AM05 predicts that RhCu5 [P4/mmm] (remark: doubtful: it includes the strain energy of another functional's geometry) has a formation energy of 0.0 eV/atom.
r²SCAN predicts that Ga6Sb3Se2S [C2/m] has a formation energy of -0.1 eV/atom.
vdW-DF3-opt2 predicts that NbAl [Cmcm] has a formation energy of -0.2 eV/atom.
AM05 predicts that PtPb3SeTe3 [R3m] (remark: doubtful: it includes the strain energy of another functional's geometry) has a formation energy of -0.3 eV/atom.